Task: estimate the DFT-LDA result for rhombohedral PtNi₂Ge₄ (space group R3̄m) (-1.2% biaxial strain in the (0001) plane).
Answer: electronic density of states near the Fermi level (within about 0.2 eV) 0.331 states/eV per atom, strain energy per atom 3.965 meV/atom and mean in-plane stress (negative in compression) -3.650 GPa

Task: estimate the PBEsol+SOC result for CuO (space group P42/mmc).
Answer: electronic density of states near the Fermi level (within about 0.2 eV) 0.551 states/eV per atom and ⟨vF⟩ 3.006 10⁵ m/s

Q: What does DFT (PBEsol) give for cubic HfPo (space group Fm3̄m)?
A: The electronic density of states near the Fermi level (within about 0.2 eV) is 1.054 states/eV per atom and the energy per atom referenced to the NiAs-type structure is 450.4 meV/atom.

Task: estimate the r2SCAN meta-GGA result for rhombohedral Mn₃Ni₅ (space group R3̄m) (at 2.5 GPa) (remark: doubtful: it relaxed to a cell whose proportions differ from the given one's by over 8%).
Answer: electronic density of states near the Fermi level (within about 0.2 eV) 0.620 states/eV per atom, degree of spin polarisation around EF -49.11 % and maximum site-projected spin moment 3.627 μ_B

Q: What does DFT (PBEsol) give for Rb2AuNiF6 (space group Fm-3m)?
A: The electronic density of states near the Fermi level (within about 0.2 eV) is 0.127 states/eV per atom, the degree of spin polarisation around EF is 91.84 % and the maximum site-projected spin moment is 1.012 μ_B.

Task: estimate the SCAN+rVV10 result for hexagonal Mn₆Ge₂P (space group P6̄2m) (no spin).
Answer: electronic density of states near the Fermi level (within about 0.2 eV) 1.319 states/eV per atom and energy referenced to the solution from a ferromagnetic initial guess 765.6 meV per Mn atom

Q: What does DFT-LDA give for Rh4Cu2In2BC (space group I4/mmm)?
A: The electronic density of states near the Fermi level (within about 0.2 eV) is 0.345 states/eV per atom.

Q: What does DFT (PBEsol) give for orthorhombic Rh₅Ag (space group Cmmm)?
A: The electronic density of states near the Fermi level (within about 0.2 eV) is 1.712 states/eV per atom, the G_VRH is 116.0 GPa, the isotropic Young's modulus in the Voigt–Reuss–Hill (VRH) scheme is 301.5 GPa, the Poisson's ratio (Voigt–Reuss–Hill average) is 0.300, the polycrystalline P-wave velocity is 5.745 km s⁻¹ and the speed of sound (shear waves, polycrystal) is 3.071 km s⁻¹.

Task: estimate the DFT (PBEsol) result for tetragonal ordered ScZr₀.₅Ti₀.₅Co₂ (space group P4/mmm) (+3.6% biaxial strain in the (100) plane, other dimensions held).
Answer: electronic density of states near the Fermi level (within about 0.2 eV) 0.578 states/eV per atom, degree of spin polarisation around EF 35.60 %, maximum site-projected spin moment 0.819 μ_B, strain energy per atom 35.11 meV/atom and mean in-plane stress (negative in compression) 10.16 GPa

Q: What does MS-B86bl give for RhPd3 (space group Pmmn) (on the lattice of RhNi3)?
A: The electronic density of states near the Fermi level (within about 0.2 eV) is 1.603 states/eV per atom.

Task: estimate the mTASK result for tetragonal CaNiN (space group P4/mmm) (+1.6% uniaxial strain along [001]).
Answer: electronic density of states near the Fermi level (within about 0.2 eV) 0.467 states/eV per atom and ⟨vF⟩ 4.982 10⁵ m/s

Task: estimate the OFR2 result for orthorhombic Hf₂Ti₂PdCu (space group Cmmm) (-3.6% biaxial strain in the (001) plane).
Answer: electronic density of states near the Fermi level (within about 0.2 eV) 0.656 states/eV per atom